First-principles data

[PBE] ilmenite-type LiNbO₃, (101̄1) surface, 4.3 Å thick film: mean NN distance = 1.864 angstrom, slab thickness d between the centres of the outermost atoms = 3.582 angstrom, minimum nearest-neighbour distance = 1.777 angstrom
[PW91] FeNi, (110) surface slab, roughly 9 Å in thickness, a {100} face of the cubic parent, outermost iron substituted with aluminum (remark: doubtful): degree of spin polarisation around E_F = -36.33 %
[SevenNet-0 (machine-learned potential)] CuO₃Os [R3̄c, rhombohedral]: V/N = 11 Å³/atom
[PET-OMat-S (machine-learned potential)] 3C-CGe: Debye temperature from elastic constants = 706.2 K
[HSE06] BiSbSe₃ [Pnma, orthorhombic], (100) surface, 17.4 Å thick film: calculated electronic band gap = 1.5 eV
[HSEsol] ordered Zr₀.₅Ti₀.₅O₂ [P2₁/m, monoclinic], (010) surface, 7.7 Å thick film: electron affinity (EA) = 3.1 eV
[PBEsol+D3] AlB₃P₄ [P4̄3m, cubic]: calculated electronic band gap = 0.9 eV
[PET-OMAD-S (machine-learned potential)] ordered Sn₀.₁Ge₀.₆Si₀.₃ [R3m, rhombohedral], Ga on the Ge site (site 3 of 6), on 1 of 18 sublattice sites: substitution energy = 0.0 eV
[PBE+D3] ordered In₀.₅Ga₀.₅P₀.₅Sb₀.₅ [R3m, rhombohedral], (112̄0) surface, 8.6 Å thick film (remark: doubtful: it includes the strain energy of another functional's geometry): γ_surf = 0.4 J/m^2
[PBEsol] CoNi₃Si₂ [P2₁/m, monoclinic], (010) surface, 3.7 Å thick film: γ_surf = 2.4 J/m^2
[PBE] ordered In₀.₂Ga₀.₂Al₀.₆N [R3m, rhombohedral], Hg on the In site, on 1 of 4 sublattice sites: lattice parameter along the a axis = 3.204 angstrom, unit-cell parameter c = 40.13 angstrom, average nearest-neighbor distance at the 4-coordinate dopant site = 2.233 angstrom, volume change per atom = 0.118 %
[revPBE] ordered W₀.₇₅Mo₀.₂₅O₃ [P4mm, tetragonal], neutral W monovacancy (site 2 of 3), supercell size: 32 atoms: net spin magnetisation per cell = 1.907 μB, maximum atom-resolved spin moment = 0.312 μB